Computed values

hybrid DFT (HSE06) predicts that Sr2MgS3 (space group No. 164) has a formation energy from the elements of -1.99 eV/atom. DFT (r2SCAN) predicts that HfAg3 (space group No. 221) has an average volume per atom of 18.5 Å3/atom. r2SCAN+D3(BJ) gives Bi4Ga4Se8TeS3 (space group No. 6) (remark: doubtful: it includes the strain energy of another functional's geometry) a formation energy from the elements of -0.49 eV/atom. SevenNet-0 (machine-learned potential) gives Ba2HfOS3 (space group No. 71) ((001) plane strained biaxially by +1%) an average volume per atom of 24.8 Å3/atom.